Computed values

Compound	System	Method	Remark	Harmonic wavenumber [1/cm]
amorphous SiO2 with 4.1 OH per nm²	band of the Si-O stretch of OH bonded to Si (mixed with the Si-O stretch of O bonded to Hf and Si; the higher in wavenumber of 2 such; one mode per cell) at the reacting site after the step O-H* + O-HfCl3* → (O)2HfCl2* + HCl (earlier: HfCl4 binds at O-H and loses Cl as HCl), 1.5 nm² cell	PBEsol	such values missed their lab check in r2SCAN+rVV10; one small patch, and a learned potential made the glass; the product may have lower forms	1014